We ran r2SCAN meta-GGA on GaAl3Sb3As (Pmm2) (-1.5% biaxial strain in the (100) plane) and found that its lowest optical phonon frequency at Γ (imaginary shown as negative) is 63.64 cm⁻¹.
We ran PET-OMat-S (machine-learned potential) on ScRhPdCu (Pmmm, No. 47) and found that its lowest optical phonon frequency at Γ (imaginary shown as negative) is 135.7 cm⁻¹.